[r2SCAN+rVV10] monoclinic Cr2Y2S5 (P21): calculated E_g (direct) = 0.18 eV
[r2SCAN+rVV10] alpha-Sb2Te3, no spin: calculated E_g (direct) = 0.29 eV
[r2SCAN+U] monoclinic Ti3SiO8 (P21/m): calculated E_g (direct) = 2.73 eV
[HSE06 hybrid DFT] KTcO(AsO4) (C2/c): calculated E_g (direct) = 2.50 eV
[HSE06 hybrid DFT] orthorhombic ZnSiN2 (Pna21): calculated E_g (direct) = 5.17 eV
[HSE06 hybrid DFT] rhombohedral BaHg2As2O8 (R-3): calculated E_g (direct) = 2.64 eV
[r2SCAN meta-GGA] monoclinic HfBa3Se5 (C2/c): calculated E_g (direct) = 1.94 eV
[HSE06 hybrid DFT] rhombohedral AlCoO3 (R-3): calculated E_g (direct) = 4.50 eV